Calculated properties

| Compound | Case | Theory | Remark | Result |
|---|---|---|---|---|
| the gas-phase reaction Ru(MeCp)2 → Ru(MeCp) + MeCp | - | ωB97M-V//PBE0-D3(BJ) | not checked against measurements; unsure, as CCSD(T) disagrees | bond dissociation enthalpy, ΔH_298 570.1 kJ/mol; reaction Gibbs free energy at 298 K and 1 bar 501 kJ/mol; reaction Gibbs free energy at 500 K and 1 bar 453 kJ/mol; reaction Gibbs free energy at 700 K and 1 bar 406 kJ/mol |
| the gas-phase reaction MoFCl4 → MoFCl3 + Cl | - | PBE0-D3(BJ) | - | bond dissociation enthalpy, ΔH_298 205.6 kJ/mol; reaction entropy at a temperature of 298 K and a pressure of 1 bar 142 J/(mol K) |
| gas-phase reaction SiF3(OMe) → SiF3 + OMe | - | r2SCAN-D4//PBE0-D3(BJ) | not checked against measurements | bond dissociation enthalpy, ΔH_298 488.2 kJ/mol |
| gas-phase reaction AlBr2 → AlBr + Br | - | CCSD(T)//PBE0-D3(BJ) | not checked against measurements | bond dissociation enthalpy, ΔH_298 224.7 kJ/mol |
| gas-phase reaction Ag(hfac)(PH3) → Ag(hfac) + PH3 | hfac: hexafluoroacetylacetonato | r2SCAN-D4//PBE0-D3(BJ) | not checked against measurements | bond dissociation enthalpy, ΔH_298 140.5 kJ/mol |
| the gas-phase reaction GaMe(NH2)2 → Ga(NH2)2 + Me | - | ωB97M(2)//PBE0-D3(BJ) | not checked against measurements; a structure keeps a stray imaginary mode | bond dissociation enthalpy, ΔH_298 332.7 kJ/mol |
| the gas-phase reaction ZnHCl → ZnH + Cl | - | r2SCAN-D4//PBE0-D3(BJ) | - | bond dissociation enthalpy, ΔH_298 452.1 kJ/mol |
| the gas-phase reaction MoO(OMe)4 → MoO(OMe)3 + OMe | - | ωB97M(2)//PBE0-D3(BJ) | not checked against measurements | bond dissociation enthalpy, ΔH_298 285.7 kJ/mol |
| gas-phase reaction HfH → Hf + H | - | ωB97M-V//PBE0-D3(BJ) | not checked against measurements; spin-orbit coupling is treated only roughly | bond dissociation enthalpy, ΔH_298 243.5 kJ/mol; reaction Gibbs free energy at 298 K and 1 bar 219 kJ/mol; reaction Gibbs free energy at 500 K and 1 bar 201 kJ/mol; reaction Gibbs free energy at 700 K and 1 bar 183 kJ/mol |
| the gas-phase reaction InH2Me → InHMe + H | - | r2SCAN-D4//PBE0-D3(BJ) | not checked against measurements | bond dissociation enthalpy, ΔH_298 287.4 kJ/mol |
| gas-phase reaction ZrCl3I → ZrCl3 + I | - | r2SCAN-D4//PBE0-D3(BJ) | not checked against measurements | bond dissociation enthalpy, ΔH_298 330.1 kJ/mol |
| gas-phase reaction ZrEt(NMe2)3 → ZrEt(NMe2)2 + NMe2 | - | r2SCAN-D4//PBE0-D3(BJ) | not checked against measurements | bond dissociation enthalpy, ΔH_298 350.2 kJ/mol |
| the gas-phase reaction Zr(MeCp)2Me(OMe) → Zr(MeCp)Me(OMe) + MeCp | - | r2SCAN-D4//PBE0-D3(BJ) | not checked against measurements | bond dissociation enthalpy, ΔH_298 362.3 kJ/mol |
| gas-phase reaction W(CF3)F5 → WF5 + CF3 | - | ωB97M-V//PBE0-D3(BJ) | - | bond dissociation enthalpy, ΔH_298 163.8 kJ/mol; reaction Gibbs free energy at 298 K and 1 bar 104 kJ/mol; reaction Gibbs free energy at 500 K and 1 bar 63 kJ/mol; reaction Gibbs free energy at 700 K and 1 bar 23 kJ/mol |
| gas-phase reaction InI3 → InI2 + I | - | ωB97M-V//PBE0-D3(BJ) | not checked against measurements | bond dissociation enthalpy, ΔH_298 238.6 kJ/mol; reaction Gibbs free energy at 298 K and 1 bar 196 kJ/mol; reaction Gibbs free energy at 500 K and 1 bar 165 kJ/mol; reaction Gibbs free energy at 700 K and 1 bar 134 kJ/mol |
| gas-phase reaction TiCl4(AsH3) → TiCl4 + AsH3 | - | r2SCAN-D4//PBE0-D3(BJ) | not checked against measurements | bond dissociation enthalpy, ΔH_298 3.2 kJ/mol |
| the gas-phase reaction Si(SiCl3)(NMe2)3 → Si(NMe2)3 + SiCl3 | - | CCSD(T)//PBE0-D3(BJ) | - | bond dissociation enthalpy, ΔH_298 351.9 kJ/mol |
| gas-phase reaction LaCl2(SMe) → LaCl2 + SMe | - | ωB97M(2)//PBE0-D3(BJ) | not checked against measurements | bond dissociation enthalpy, ΔH_298 362.3 kJ/mol |
| gas-phase reaction Ge(CH2tBu)Cl3 → GeCl3 + CH2tBu | - | CCSD(T)//PBE0-D3(BJ) | - | bond dissociation enthalpy, ΔH_298 330.7 kJ/mol |
| gas-phase reaction AlH3(PH3) → AlH3 + PH3 | - | PBE0-D3(BJ) | this method missed its lab check | bond dissociation enthalpy, ΔH_298 68.1 kJ/mol; reaction entropy at a temperature of 298 K and a pressure of 1 bar 122 J/(mol K) |
| the gas-phase reaction FeCl3 → FeCl2 + Cl | - | ωB97M-V//PBE0-D3(BJ) | unsure, as CCSD(T) disagrees | bond dissociation enthalpy, ΔH_298 210.0 kJ/mol; reaction Gibbs free energy at 298 K and 1 bar 176 kJ/mol; reaction Gibbs free energy at 500 K and 1 bar 153 kJ/mol; reaction Gibbs free energy at 700 K and 1 bar 129 kJ/mol |
| the gas-phase reaction Nb(NtBu)Cl3 → Nb(NtBu)Cl2 + Cl | - | ωB97M-V//PBE0-D3(BJ) | not checked against measurements | bond dissociation enthalpy, ΔH_298 439.8 kJ/mol; reaction Gibbs free energy at 298 K and 1 bar 391 kJ/mol; reaction Gibbs free energy at 500 K and 1 bar 357 kJ/mol; reaction Gibbs free energy at 700 K and 1 bar 323 kJ/mol |
| gas-phase reaction La(iBu)Cl2 → LaCl2 + iBu | - | CCSD(T)//PBE0-D3(BJ) | not checked against measurements | bond dissociation enthalpy, ΔH_298 278.4 kJ/mol |
| the gas-phase reaction BH2Et → BHEt + H | - | ωB97M-V//PBE0-D3(BJ) | not checked against measurements | bond dissociation enthalpy, ΔH_298 438.8 kJ/mol; reaction Gibbs free energy at 298 K and 1 bar 403 kJ/mol; reaction Gibbs free energy at 500 K and 1 bar 379 kJ/mol; reaction Gibbs free energy at 700 K and 1 bar 353 kJ/mol |
| the gas-phase reaction SiH2(NHMe2) → SiH2 + HNMe2 | - | ωB97M(2)//PBE0-D3(BJ) | not checked against measurements | bond dissociation enthalpy, ΔH_298 143.7 kJ/mol |
| gas-phase reaction BCl(OH)2 → B(OH)2 + Cl | - | ωB97M(2)//PBE0-D3(BJ) | not checked against measurements | bond dissociation enthalpy, ΔH_298 509.8 kJ/mol |
| gas-phase reaction Ti(NMe2)4(OMe2) → Ti(NMe2)4 + Me2O | - | ωB97M(2)//PBE0-D3(BJ) | not checked against measurements; a ligand is only loosely held | bond dissociation enthalpy, ΔH_298 12.9 kJ/mol |
| gas-phase reaction SbI2 → SbI + I | - | ωB97M-V//PBE0-D3(BJ) | - | bond dissociation enthalpy, ΔH_298 186.1 kJ/mol; reaction Gibbs free energy at 298 K and 1 bar 155 kJ/mol; reaction Gibbs free energy at 500 K and 1 bar 133 kJ/mol; reaction Gibbs free energy at 700 K and 1 bar 110 kJ/mol |
| the gas-phase reaction Rh(Me-amd)(CO)2 → Rh(Me-amd)(CO) + CO | Me-amd: N,N'-dimethylacetamidinato | CCSD(T)//PBE0-D3(BJ) | not checked against measurements | bond dissociation enthalpy, ΔH_298 214.1 kJ/mol |
| gas-phase reaction ZnMe2(NHMe2) → ZnMe2 + HNMe2 | - | ωB97M-V//PBE0-D3(BJ) | not checked against measurements | bond dissociation enthalpy, ΔH_298 37.8 kJ/mol; reaction Gibbs free energy at 298 K and 1 bar -2 kJ/mol; reaction Gibbs free energy at 500 K and 1 bar -31 kJ/mol; reaction Gibbs free energy at 700 K and 1 bar -59 kJ/mol |
| gas-phase reaction AlH2(CF3) → AlH(CF3) + H | - | r2SCAN-D4//PBE0-D3(BJ) | not checked against measurements | bond dissociation enthalpy, ΔH_298 335.8 kJ/mol |
| gas-phase reaction SiF4(NCMe) → SiF4 + MeCN | NCMe: acetonitrile | r2SCAN-D4//PBE0-D3(BJ) | not checked against measurements; a ligand is only loosely held | bond dissociation enthalpy, ΔH_298 12.4 kJ/mol |